Calculated properties

[r2SCAN meta-GGA] Li2MnSiO4 (lithium manganese orthosilicate) in #121: maximum atomic magnetic moment μ_max = 4.02 Bohr magnetons, magnetisation μ_0M = 0.00 T, magnetic energy difference ΔE = E_other − E_FM (lowest-energy other order) = -8 meV per magnetic atom
[r2SCAN meta-GGA] Fe2Ir in I4/mmm: maximum atomic magnetic moment μ_max = 3.13 Bohr magnetons, magnetisation μ_0M = 2.08 T, magnitude of the spin polarisation of the Fermi-level density of states = 40 %, magnetic energy difference ΔE = E_other − E_FM (lowest-energy other order) = 91 meV per magnetic atom